First-principles data

substoichiometric polar Pca2_1 HfO2 with uncompensated oxygen vacancies occupying 4.69% of the O sublattice, stress-free Hf32O61 supercell, uniform polarization switching with interchange of the polar and nonpolar layers by HSE06 on r2SCAN+rVV10 geometries (remark: not checked against measurements) -> ferroelectric switching barrier 73.1 meV per formula unit
substoichiometric polar Pca2_1 Hf0.5Zr0.5O2 with uncompensated oxygen vacancies occupying 1.56% of the O sublattice, (001) thin film under 0% epitaxial strain, equal biaxial, one Hf16Zr16O63 SQS supercell, single-domain, Cartesian 1 along the longest lattice vector of the polar cell, 3 along +P with fluorite as the zero of polarization by r2SCAN (remark: not checked against measurements) -> effective piezoelectric coefficient d33,f of a clamped film along the film normal -4.03 pm/V
Rh(CH2CHCH2)* + H* → Rh* + CH3CHCH2* on RhAl(110) (mixed Al/Rh termination) by optB88-vdW//rev-vdW-DF2 (remark: the same calculation in rev-vdW-DF2 missed its lab check; the saddle is only one stage's, and another may be higher; DFT didn't follow the whole path) -> ΔE‡ from the separately adsorbed reactants 0.67 eV
ZrCl4 adsorbed on hydroxylated wurtzite ZnO(0001), with 5.6 bridging OH per nm², coverage 0.92 per nm², intact by r2SCAN+rVV10 (remark: the slab has an unscreened polarization field; a bond of the surface opens) -> shortest bond from adsorbate Cl to surface Zn 2.40 Å, shortest bond from adsorbate Zr to surface O 1.83 Å, largest change in Zr–Cl bond distance upon adsorption 0.263 Å